DFT results

| formula | system | method | remark | transition level above valence band of 4H-SiC (-1/-2) [eV] |
|---|---|---|---|---|
| near-interfacial O_i defect in the SiO2-on-4H-SiC(11-20) structure | 1.1 Å into the 4H-SiC from interface 2, bonded to 2 Si at charge 0, bonded to 2 Si at charge -2 | r2SCAN meta-GGA | one site in one model; its rebonding leaves an atom further out short of a bond; not converged with the cell's size; its depth differs with its charge; the same calculation in HSE06 missed its lab check | 1.87 |